{"formula": "triclinic TiSr4N4", "sg": "P-1", "xc": "DFT (r2SCAN)", "Pugh's ductility index (B/G)": 2.27, "speed of sound (longitudinal) [km s⁻¹]": 5.24, "transverse sound velocity [km s⁻¹]": 2.76, "average acoustic velocity [km s⁻¹]": 3.09, "Debye temperature T_D [K]": 348, "amorphous limit of the lattice thermal conductivity [W/m-K]": 0.86}
{"formula": "C10H20N2O8", "sg": "Pc", "xc": "r²SCAN+rVV10", "electron effective mass for density of states calculations [m_0]": 8.5, "conduction band effective density of states N_c at 300 K [per cm³]": 6.2e+20, "CB1–CB2 separation [eV]": 0.00, "m_h* [m_0]": 15, "valence band DOS mass [m_0]": 11, "N_v at 300 K [per cm³]": 8.6e+20}
{"formula": "rhombohedral NbHgRb2Br6", "sg": "R-3m", "xc": "r²SCAN+rVV10", "ΔH_f [eV/atom]": -1.27}
{"formula": "tetragonal HoPS4", "sg": "I4_1/acd", "xc": "DFT (r2SCAN)", "remark": "4f levels left out", "calculated smallest direct gap [eV]": 2.58}
{"formula": "monoclinic RhCa2F8", "sg": "C2/m", "xc": "DFT (r2SCAN)", "spontaneous magnetization [T]": 0.079}
{"formula": "orthorhombic Co2ZnCaF8", "sg": "Cmmm", "xc": "r²SCAN+U", "hole effective mass along a [m_0]": 45}
{"formula": "trigonal Cr2NiRbO8", "sg": "P-3", "xc": "r²SCAN+U", "electron mass m* in the basal (ab) plane [m_0]": 6.7}
{"formula": "hexagonal CuGd3SiS7", "sg": "P6_3", "xc": "DFT (r2SCAN)", "S 3p orbital occupancy per atom": 4.7, "barycentre of the filled part of the S 3p band referenced to the valence band edge E_v [eV]": -2.73}
{"formula": "tetragonal InAgAu2", "sg": "I-4m2", "xc": "DFT (r2SCAN)", "volume per atom [Å³ per atom]": 18.4}
{"formula": "trigonal CaLiSbCl6", "sg": "P-31c", "xc": "r²SCAN+rVV10", "magnitude of C_Q(Ca) [MHz]": 0.473, "position of the highest-frequency peak in the calcium NQR spectrum [MHz]": 0.101, "principal EFG component V_zz at the Sb site [×10²¹ V/m²]": -0.41, "Sb quadrupolar asymmetry parameter η_Q": 0.00, "magnitude of C_Q(Sb) [MHz]": 5.37, "position of the highest-frequency peak in the antimony NQR spectrum [MHz]": 1.61}
{"formula": "Gd2Rh2Pb", "sg": "Cmmm", "xc": "DFT (r2SCAN)", "ΔH_f [eV/atom]": -0.73}
{"formula": "HfNbSe4", "sg": "C2/m", "xc": "r²SCAN+rVV10", "L* (CIELAB colour)": 64, "CIELAB a*": 4, "colour coordinate b*": 8, "C*_ab": 9}